{"compound": "orthorhombic AuInGeSe3", "space_group": "Cmcm", "method": "r2SCAN", "average volume of gold atoms by Bader partitioning [Å3]": 25.7, "average volume of indium atoms by Bader partitioning [Å3]": 16.8, "average volume of germanium atoms by Bader partitioning [Å3]": 18.4, "average volume of selenium atoms by Bader partitioning [Å3]": 28.0}
{"compound": "tetragonal La2Co3NiP4", "space_group": "P-4m2", "method": "r2SCAN", "average volume of lanthanum atoms by Bader partitioning [Å3]": 18.8, "average volume of cobalt atoms by Bader partitioning [Å3]": 11.8, "average volume of nickel atoms by Bader partitioning [Å3]": 12.3, "average volume of phosphorus atoms by Bader partitioning [Å3]": 16.6}
{"compound": "hexagonal Pd2SbTe", "space_group": "P-6m2", "method": "r2SCAN", "average volume of palladium atoms by Bader partitioning [Å3]": 18.2, "average volume of antimony atoms by Bader partitioning [Å3]": 22.9, "average volume of tellurium atoms by Bader partitioning [Å3]": 25.8}
{"compound": "2H-TaSe2", "space_group": "P63/mmc", "method": "r2SCAN+rVV10", "average volume of tantalum atoms by Bader partitioning [Å3]": 13.9, "average volume of selenium atoms by Bader partitioning [Å3]": 26.4}